First-principles data

We ran r²SCAN on a Zn atom (bonded to 4 O; 3.73 Å from the defect) at interstitial H (charge -1; as a hydroxyl; nearest metals Zn at 2.4 Å, Ga at 2.6 Å, In at 2.6 Å, In at 2.9 Å and Zn at 3.2 Å) in amorphous InGaZnO4 (remark: such values missed their lab check; a learned potential made the glass; it may ionize in a larger cell; metals trap two of the electrons, and in HSE06 such forms are almost never as stable as charge +1; includes a lasting rearrangement of the glass) and found that its ⁶⁷Zn C_Q is -16.6 MHz and its EFG tensor asymmetry is 0.58.